Calculated properties

compound & space group & system & functional & remark & heat of formation [eV/atom] & measured \\
\hline
Zn4SnGeSi2N8 & P1 & - & PET-MAD-S 1.6 (machine-learned potential) & - & -0.6 & - \\
As$_{2}$Se$_{3}$ (arsenic(III) selenide) & C2/m & isolated sheet, 1 ML & DFT (LDA) & doubtful: it includes the strain energy of another functional's geometry & 0.0 & - \\
Cd$_{4}$O$_{8}$SiSn & P2/m & - & PBE+D3 & - & -1.7 & - \\
ZrSiO$_{4}$ (zirconium(IV) silicate) & P2 & - & SCAN & doubtful: it includes the strain energy of another functional's geometry & -3.3 & ZrSiO4 (phase not stated): formation enthalpy -2023.8 kJ/mol (298 K) \\
HfS$_{4}$V & P2/m & - & DFT-PBEsol & doubtful: it includes the strain energy of another functional's geometry & -1.2 & - \\
GePb$_{3}$SSe$_{2}$Te & - & isolated sheet & SevenNet-l3i5 (machine-learned potential) & - & -0.4 & - \\
InN$_{4}$Sc$_{2}$Y & I$\bar{4}$m2 & - & DFT (LDA) & doubtful: it includes the strain energy of another functional's geometry & -1.9 & - \\
Au3Cd2 & C2/m & - & PBE+D3 & doubtful: it includes the strain energy of another functional's geometry & -0.3 & - \\
Al$_{3}$Ga$_{3}$In$_{2}$N$_{8}$ & Pm & - & PET-OMat-S (machine-learned potential) & - & -0.7 & - \\
Ca$_{4}$GeSi & P4/mmm & - & DFT-PBEsol & - & -0.5 & - \\
Mg$_{3}$O$_{4}$Zn & I4/mmm & - & revPBE & doubtful: it includes the strain energy of another functional's geometry & -2.2 & - \\
TiOBr (titanium(III) oxybromide) & Pmmn & - & MACE-MPA-0 (machine-learned potential) & doubtful: it includes the strain energy of another functional's geometry & -2.3 & - \\